Computed values

SnPbCd$_8$Se$_2$Te$_8$ (No. 65) was studied in PET-MAD-S 1.6 (machine-learned potential), where its bulk modulus equals 49 GPa.

Within PBEsol, CoNi5 (Cmmm) is found to have a bulk modulus of 232 GPa.

Rb$_3$TlLa$_2$In$_2$O$_8$ (No. 12) was studied in MACE-MPA-0 (machine-learned potential), where its bulk modulus equals 70 GPa.

lanthanum iron carbide (La$_3$FeC$_3$) (No. 63) was studied in PET-OMat-S (machine-learned potential), where its bulk modulus equals 81 GPa.

La2PbI2 (P-3m1) was studied in SevenNet-l3i5+D3(BJ) (machine-learned potential), where its bulk modulus equals 24 GPa.

HfTa2WC4 (P2/m) was studied in MACE-MPA-0 (machine-learned potential), where its bulk modulus equals 358 GPa.

Within r2SCAN, RhPdBi$_4$ intermetallic (No. 123) is found to have a bulk modulus of 86 GPa.

La2Pt2Mg (P4/mbm) was studied in LDA, where its bulk modulus equals 89 GPa.